Crystal & Space group & System & experiment & Method & Remark & Result \\
\hline
La2ScVO6 & P4/mmm, No. 123 & with the lattice vectors of La2ScAlO6 & - & PBEsol & - & magnetic moment 0.18 Bohr magnetons per atom \\
CdFeBr4 & - & two-dimensional (2D) nanosheet, with the lattice vectors of MnFeBr4 & - & r2SCAN & - & Fermi-level density of states 0.841 states/eV per atom; spin polarization near EF -100 %; maximum local spin moment 3.548 Bohr magnetons \\
Cu3Si4O12 & Im-3 & - & - & PBEsol & - & mean atomic volume 8.4 Å³ per atom \\
ZnGeN2 & R3m, No. 160 & under an applied pressure of 12 GPa & ZnGeN2 (Pna21) at ambient pressure: band gap = 3.4 eV (direct) & HSE06 & - & theoretical Eg (direct) 0.723 eV \\
IrCo2 & P-3m1, No. 164 & ε_[0001] = +1.2%, uniaxial & - & PBE & not the ground state & magnetic moment 1.15 Bohr magnetons per atom \\
In4Se3S & - & sheet & - & LDA & doubtful & CBM depth below vacuum 4.91 eV \\
ordered Cd0.5Zn0.5O & P3m1, No. 156 & - & - & MACE-MPA-0 (machine-learned potential) & - & mean atomic volume 14.6 Å³ per atom \\
Na2CaSnO4 & C2/m & -0.8% biaxial strain in the (010) plane & - & mBJ & doubtful & theoretical Eg (direct) 0.251 eV \\
Ti4Si3Ge & Cmmm & - & - & PBE & - & density of states N(E) averaged over approximately EF ± 0.4 eV 0.639 states/eV per atom; energy difference ΔE with respect to the Fmmm ordered configuration -7.023 meV per atom \\
Mo6AlSn & Pm-3, No. 200 & - & - & LDA & - & E_form -0.12 eV/atom \\
ordered In1.5Ga0.5O3 & R3, No. 146 & under biaxial strain of -1% in the (0001) plane & - & PET-OMat-S (machine-learned potential) & - & mean atomic volume 12.3 Å³ per atom \\
Sn3S5Se & P3m1 & -0.75% biaxial strain in the (0001) plane & - & LDA & - & theoretical energy band gap 0.61 eV \\
Na3OCl & Pm-3m & +2% biaxial strain in the (001) plane, other dimensions held & - & HSE06 & - & theoretical Eg (direct) 3.615 eV \\
ordered Hf0.75Zr0.25O2 & P-4m2, No. 115 & under biaxial strain of -1.2% in the (001) plane & - & PBE0@PBE & - & theoretical Eg (direct) 7.194 eV \\
ZrSSe & - & two-dimensional (2D) nanosheet, with the lattice vectors of SnSSe & - & r2SCAN & doubtful & electron band mass 0.49 m_e \\
Cr2SbTe & P-6m2, No. 187 & under biaxial strain of -2.4% in the (0001) plane & - & r2SCAN & - & magnetic moment 1.75 Bohr magnetons per atom \\